DFT results

At the PBEsol on rescaled r2SCAN geometries level, the Ni_Ru + O_i defect complex in Ru (space group P6_3/mmc, #194) (96-site cell, d_pair = 2.83 Å, 3 host neighbors in common, CN(O–Ru) = 4) (remark: not checked against measurements; may not be converged with the k-mesh) shows a binding energy (positive if they attract) of -0.004 eV.